First-principles data

We ran PBEsol on BaAlInPo4 (P4222) and found that its strong-absorption edge at α = 10 × 10⁴ cm⁻¹ is 1.523 eV, its reflectance R at λ = 589 nm is 39.69 %, its n(589 nm) is 3.555, its extinction coefficient at 589 nm is 1.682, its n(193 nm) is 0.979 and its extinction coefficient at 193 nm is 2.077.

We ran HSE06 on W₂AlInS₈ (Cm) and found that its strong-absorption edge at α = 10 × 10⁴ cm⁻¹ is 1.458 eV, its reflectance R at λ = 589 nm is 43.36 %, its n(589 nm) is 4.158, its extinction coefficient at 589 nm is 1.660, its n(193 nm) is 2.270 and its extinction coefficient at 193 nm is 1.539.

When Cu₄CdHgBr₈ (Amm2) is calculated with HSE06, the strong-absorption edge at α = 10 × 10⁴ cm⁻¹ is 2.427 eV, the reflectance R at λ = 589 nm is 16.08 %, the n(589 nm) is 2.300, the extinction coefficient at 589 nm is 0.272, the n(193 nm) is 1.967 and the extinction coefficient at 193 nm is 0.769.

When MgTiSi₂O₇ (C2) is calculated with PBEsol, the strong-absorption edge at α = 10 × 10⁴ cm⁻¹ is 3.514 eV, the reflectance R at λ = 589 nm is 12.61 %, the n(589 nm) is 2.102, the extinction coefficient at 589 nm is 0.000, the n(193 nm) is 1.942 and the extinction coefficient at 193 nm is 0.733.

When RaPtCl₆ (R3̄m) ((0001) in-plane biaxial strain of +1.5%) is calculated with LAK, the strong-absorption edge at α = 10 × 10⁴ cm⁻¹ is 2.939 eV, the reflectance R at λ = 589 nm is 14.76 %, the n(589 nm) is 2.248, the extinction coefficient at 589 nm is 0.001, the n(193 nm) is 1.332 and the extinction coefficient at 193 nm is 0.535.

We ran HSE06 on YbFCl (P4/nmm) (at 3 GPa) and found that its strong-absorption edge at α = 10 × 10⁴ cm⁻¹ is 8.671 eV, its reflectance R at λ = 589 nm is 7.471 %, its n(589 nm) is 1.752, its extinction coefficient at 589 nm is 0.000, its n(193 nm) is 1.944 and its extinction coefficient at 193 nm is 0.000.

We ran HSE06 on Sb2S3 (R-3c) and found that its strong-absorption edge at α = 10 × 10⁴ cm⁻¹ is 2.591 eV, its reflectance R at λ = 589 nm is 27.17 %, its n(589 nm) is 3.178, its extinction coefficient at 589 nm is 0.009, its n(193 nm) is 1.651 and its extinction coefficient at 193 nm is 2.175. Measurements on Sb2S3 (amorphous) find a refractive index of 3.148 (at 633 nm, ellipsometry).

When Yb₄Sb₂O (I4/mmm) is calculated with r2SCAN, the strong-absorption edge at α = 10 × 10⁴ cm⁻¹ is 1.956 eV, the reflectance R at λ = 589 nm is 31.57 %, the n(589 nm) is 3.432, the extinction coefficient at 589 nm is 0.648, the n(193 nm) is 1.437 and the extinction coefficient at 193 nm is 1.841.